DFT results

Formula; Space group; Case; Theory; Remark; Result
BaPbSn₂O₆; P4/mmm; +1% axial strain in the [001] direction; r²SCAN; -; "E_strain 0.954 meV/atom; uniaxial stress σ (positive in tension) 2.421 GPa"
ordered Ge₀.₅Si₀.₅O₂; C2; (001) in-plane biaxial strain of +1.6%, no out-of-plane cell relaxation; SevenNet-l3i5 (machine-learned potential); -; "E_strain 1.757 meV/atom; direction-averaged in-plane stress σ_ip (positive for tension) 1.058 GPa"
Mg7ZnO8; P2/m; +3.6% shear strain between [100] and [010]; rigid-ion Morse (force field); -; "E_strain 3.951 meV/atom; shear stress σ_s 3.715 GPa"
MoSTe; R3m; (0001)-plane biaxial strain: -1.5%; PBE+D3(BJ); -; "E_strain 6.476 meV/atom; direction-averaged in-plane stress σ_ip (positive for tension) -3.312 GPa"
LaCo₂As₂; I4/mmm; (001)-plane biaxial strain: +3%; MS2; doubtful: it includes the strain energy of another functional's geometry; E_strain 5.956 meV/atom
ordered AlP₀.₅As₀.₅; Cm; -0.5% axial strain in the [100] direction; PBEsol; -; "E_strain 0.224 meV/atom; uniaxial stress σ (positive in tension) -0.651 GPa"
BaSr₂Sn₃O₉; P4/mmm; (001)-plane biaxial strain: -0.8%; rigid-ion Morse (force field); -; "E_strain 1.754 meV/atom; direction-averaged in-plane stress σ_ip (positive for tension) -2.615 GPa"
rock-salt strontium telluride; Fm3̄m; (111)-plane biaxial strain: -1.2%; CHGNet 0.3.0 (machine-learned potential); -; "E_strain 0.631 meV/atom; direction-averaged in-plane stress σ_ip (positive for tension) -0.226 GPa"